Computed values

Within r²SCAN, tetragonal Na2Al(OH)4Cl (space group P4/nmm) is found to have a hole mass (in the ab plane) of 2.9 m_e and a hole mass (along c) of 26 m_e. monoclinic rubidium barium neptunium telluride (Rb3Ba2NpTe6) (space group C2/m) was studied in r²SCAN+rVV10, where its hole mass (at 2° from a) equals 1.8 m_e, its hole mass (at 2° from the normal to the ab plane) equals 7.1 m_e and its hole mass (along b) equals 8.4 m_e. Within r²SCAN, tetragonal Ba3Br2F4 (space group I4/mmm) is found to have a hole mass (in the ab plane) of 1.6 m_e. trigonal potassium scandium molybdenum oxide (KScMo2O8) (space group P-3m1) was studied in r²SCAN, where its hole mass (in the ab plane) equals 2.8 m_e and its hole mass (along c) equals 7.6 m_e. Within r²SCAN, tetragonal cesium bismuth fluoride (CsBi4F13) (space group I-4) is found to have a hole mass (in the ab plane) of 11 m_e and a hole mass (along c) of 4.7 m_e. Within r²SCAN+U, SrYCr2O8 (space group F222) is found to have a hole mass (along a) of 5.2 m_e and a hole mass (along c) of 6.7 m_e. tetragonal tin fluoride (SnF4) (space group I4/mmm) was studied in r²SCAN+rVV10, where its hole mass (in the ab plane) equals 3.0 m_e and its hole mass (along c) equals 8.3 m_e. monoclinic La5O4(TeO3)2Br3 (space group C2/m) was studied in r²SCAN, where its hole mass (along b) equals 2.3 m_e, its hole mass (at 6° from a) equals 9.8 m_e and its hole mass (at 6° from the normal to the ab plane) equals 14 m_e. Within r²SCAN+rVV10, Na2CeNdSe4 (space group P2/m) is found to have a hole mass (along b) of 24 m_e. Within r²SCAN+rVV10, rhombohedral TlCeTeS (space group R3m) is found to have a hole mass (in the ab plane) of 37 m_e. Within r²SCAN+U, tetragonal rubidium manganese tin oxide (Rb2MnSnO4) (space group I-4) is found to have a hole mass (in the ab plane) of 14 m_e and a hole mass (along c) of 5.7 m_e. Within r²SCAN, Ca2GeO4 (space group Fddd) is found to have a hole mass (along a) of 1.9 m_e, a hole mass (along c) of 2.2 m_e and a hole mass (along b) of 3.0 m_e. monoclinic TbMoO4Cl (space group C2/m) was studied in r²SCAN, where its hole mass (along c) equals 0.57 m_e. Within r²SCAN+U, trigonal CoMnIO6 (space group P-31c) is found to have a hole mass (in the ab plane) of 13 m_e and a hole mass (along c) of 23 m_e. triclinic Li2AgP4O12 (space group P-1) was studied in r²SCAN, where its hole mass (at 19° from [101]) equals 22 m_e. Within r²SCAN, monoclinic PbGe4O9 (space group C2) is found to have a hole mass (at 9° from the normal to the bc plane) of 2.1 m_e, a hole mass (at 9° from c) of 7.7 m_e and a hole mass (along b) of 16 m_e.